Computed values

HSE06-D3(BJ)//r²SCAN+rVV10 with a ωB97M-V cluster correction gives the etch step (*N)2(*NH)SiBr + HF(g) → (*N)2(*NH)SiF + HBr(g) (HF replacing Br) on (0001) surface of β-Si₃N₄ terminated by NH₂ (6.0 nm⁻²) and NH (6.0 nm⁻²) (1.50 nm² slab model) (remark: r2SCAN+rVV10 missed its lab check on barriers) an activation barrier relative to the adsorbed reactants of 1.72 eV.
r²SCAN+rVV10 gives polar orthorhombic (Pca21) ZrO2 with Y on 6.25% of the cation sites and W on 3.12% of the cation sites (stress-free, one quasi-random Zr29Y2WO64 cell) an average dynamical charge of Y, Born (transverse) of 4.05 e, an average dynamical charge of Zr, Born (transverse) of 5.38 e, an average dynamical charge of W, Born (transverse) of 6.74 e and an average dynamical charge of O, Born (transverse) of -2.67 e.